Simulation summary

[r²SCAN] Ba2 Ca1 Ge2 Mg1 in Pmc2_1: theoretical band gap = 0.4 eV
[GGA-PBEsol] Ag4 Se4 Si1 (010) surface in Cm, thickness t = 4.4 Å: surface energy σ = 0.4 J m-2
[r²SCAN] Ir2 Pt1 (0001) surface in P-3m1, thickness t = 20.0 Å: workfunction = 5.7 eV
[r²SCAN] Au1 P1 Sr1 (11-20) surface in P6_3/mmc, thickness t = 6.5 Å: ionisation energy = 3.9 eV
[PBEsol+SOC] MnNi3 in I4/mmm (remark: not the ground state): DOS within ~0.2 eV of EF = 1.791 states/eV per atom, highest spin moment of any atom = 2.722 μ_B, largest orbital moment magnitude on any atom = 0.024 μ_B [observed: MnNi3 (Pm-3m): ordered moment 3.18 μB (for Mn, ordered alloy, average Mn moment)]
[r2SCAN+rVV10] MgPt3 in Cmmm, Cd substituting for Mg, 1 in 8: substitution energy = 1.2 eV
[r²SCAN] Ba1 Sr1, (10-10)-cut slab, approx. thickness 11 Å, Ca instead of the outermost Ba: workfunction = 2.6 eV
[r2SCAN+D3(BJ)] As1 Au1 Te1 in Pca2_1, ultrathin sheet, 1L: ionisation energy = 4.9 eV
[r²SCAN] Cd5 Mg1 Se4 Te2 in P3m1, chlorine substitutional on selenium (Cl_Se) (site 3 of 4), on 1 of 12 sublattice sites: substitution energy = 0.7 eV
[HSE] Al7 Au3 Ca1 in R-3c, neutral missing calcium atom (V_Ca), pure-element reservoirs, 44-atom supercell (remark: doubtful: it includes the strain energy of another functional's geometry): formation enthalpy = 3.1 eV
[r²SCAN] LaRu4Cu3O12 in Im-3, N substituting for O, 1 in 24: DOS within ~0.4 eV of EF = 0.679 states/eV per atom
[r2SCAN+SOC] Ba2 Ga1 Pd1 Rh1 (101) surface in P4/nmm, thickness t = 8.5 Å: workfunction = 2.7 eV
[MS-B86bl] Ag3 Te2 (001) surface in P-42_1m, thickness t = 20.5 Å: workfunction = 4.9 eV
[r2SCAN-L] B1 Ni2 in I4/mcm: DOS within ~0.4 eV of EF = 0.662 states/eV per atom
[DFT-LDA] Mg1 Sn2 in R32, zinc substitutional on magnesium (Zn_Mg), on 1 of 8 sublattice sites (remark: doubtful: it includes the strain energy of another functional's geometry): substitution energy = 0.6 eV
[r²SCAN] Ir1 Li1 Mn1 O6 in P312 (remark: doubtful): DOS within ~0.2 eV of EF = 0.385 states/eV per atom, spin polarisation near the Fermi level = -97.54 %, highest spin moment of any atom = 2.461 μ_B